We ran HSE06 on zinc-blende BeS ((001) biaxial strain, ε = -3%) and found that its calculated band gap Eg is 3.83 eV. Experiment gives unstrained BeS (F-43m) a band gap of 5.5 eV.
When monoclinic Ba3Sr3Te2Se4 (C2) is calculated with LAK (remark: doubtful: it includes the strain energy of another functional's geometry), the ΔEf is -2.15 eV/atom.